Computed values

barium aluminum silicide Ba3Al2Si2 [Immm, no. 71], (010) surface plane, 5.1 Å thick layer by r2SCAN -> density of states within about 0.2 eV of the Fermi level 0.954 states/eV per atom
ordered Pb2Si0.5Ge0.5 [P4/mmm, no. 123], (101) surface plane, 16.6 Å thick layer by PBE -> density of states within about 0.2 eV of the Fermi level 0.488 states/eV per atom